Computed values

With GGA-PBE, we obtain for a Pt substitutional on Au in Au2LaSi2 (#139) (1 out of 10) a DOS near EF (about ±0.4 eV) of 0.311 states/eV per atom.
With GGA-PBEsol, we obtain for a Ni substitutional on Pd in PdCo2 (#139) (doped with 20% nickel) a DOS near EF (about ±0.4 eV) of 1.043 states/eV per atom, a near-EF spin polarization of -65.52 %, a net magnetic moment of the simulation cell (spin only) of 19.79 μ_B and a max. atomic spin moment ms of 1.824 μ_B.
With GGA-PBEsol, we obtain for an O substitutional on N in Zr2N (#136) (1 out of 8) a DOS near EF (about ±0.4 eV) of 0.501 states/eV per atom.
With WC, we obtain for SnCu3 (#59) a DOS near EF (about ±0.4 eV) of 0.275 states/eV per atom.
Calculations on a Br substitutional on Se (site 5 of 7) in Pt5S3Se7 (#156) (doped with 14.3% bromine) with DFT-LDA yield a DOS near EF (about ±0.4 eV) of 0.336 states/eV per atom.
With DFT-LDA, we obtain for Hf2VN3 (P-3m1) a DOS near EF (about ±0.4 eV) of 0.492 states/eV per atom.
With GGA-PBE, we obtain for Co4WNb (#216) a DOS near EF (about ±0.4 eV) of 1.580 states/eV per atom, a near-EF spin polarization of -5.93 % and a max. atomic spin moment ms of 0.239 μ_B.
Calculations on the neutral N interstitial in Ti3WSi4 (#25) (biaxially strained by -0.5% in the (001) plane ({10-10} in parent hexagonal indices), supercell of 32 atoms) with GGA-PBE yield a DOS near EF (about ±0.4 eV) of 0.560 states/eV per atom.
Calculations on Ta (Im-3m) with WC yield a DOS near EF (about ±0.4 eV) of 1.318 states/eV per atom.
Calculations on a Cd substitutional on Al in Al2CuCo (#123) (1 out of 16) with optB88-vdW yield a DOS near EF (about ±0.4 eV) of 0.453 states/eV per atom, a net magnetic moment of the simulation cell (spin only) of 0.019 μ_B and a max. atomic spin moment ms of 0.003 μ_B.
Calculations on a neutral N interstitial in YIr2Si2 (I4/mmm) (25-atom cell) with GGA-PBE yield a DOS near EF (about ±0.4 eV) of 0.274 states/eV per atom.
With DFT-LDA, we obtain for a Bi substitutional on Te (site 1 of 3) in PtSeTe (#8) (1 out of 9) a DOS near EF (about ±0.4 eV) of 0.356 states/eV per atom.
With r²SCAN, we obtain for a neutral Zr vacancy (site 2 of 4) in Zr6CN5 (P2/m) (24-atom cell) a DOS near EF (about ±0.4 eV) of 0.231 states/eV per atom.
Calculations on Pd substituting for Ni in TiNiSi2 (P4/mmm) (12.5% Pd) with GGA-PBE yield a DOS near EF (about ±0.4 eV) of 0.493 states/eV per atom.
With PW91, we obtain for a Sc substitutional on Ti (site 1 of 2) in Ti4Si3Ge (#65) (doped with 25% scandium) a DOS near EF (about ±0.4 eV) of 0.660 states/eV per atom.
With GGA-PBEsol, we obtain for a Ti substitutional on Sc in L12 Al3Sc (doped with 12.5% titanium) a DOS near EF (about ±0.4 eV) of 0.330 states/eV per atom.
With revPBE+D3(BJ), we obtain for HgGeSb2 (#160) a DOS near EF (about ±0.4 eV) of 0.343 states/eV per atom.
With GGA-PBEsol, we obtain for HfTi3N4 (Cmmm) (under +1% of biaxial strain in the (001) plane ({110} on the underlying cubic axes)) a DOS near EF (about ±0.4 eV) of 0.414 states/eV per atom.
Calculations on TaVO4 (#31) with r2SCAN+rVV10 yield a DOS near EF (about ±0.4 eV) of 0.344 states/eV per atom, a near-EF spin polarization of 77.17 % and a max. atomic spin moment ms of 1.780 μ_B.
With PBE+D3(BJ), we obtain for GaAl3N2As2 (#35) a DOS near EF (about ±0.4 eV) of 0.157 states/eV per atom.
With r2SCAN+D3(BJ), we obtain for WTaS3Se (#156) a DOS near EF (about ±0.4 eV) of 0.322 states/eV per atom.
With GGA-PBE, we obtain for a neutral Lu-site vacancy in fluorite-type LuH2 (#225) (24 atoms/cell) a DOS near EF (about ±0.4 eV) of 0.182 states/eV per atom.
Calculations on MoSiC2 (#115) with GGA-PBEsol yield a DOS near EF (about ±0.4 eV) of 0.652 states/eV per atom.
With GGA-PBEsol, we obtain for a P substitutional on N (site 2 of 2) in delta3-MoN (1 out of 16) a DOS near EF (about ±0.4 eV) of 0.443 states/eV per atom.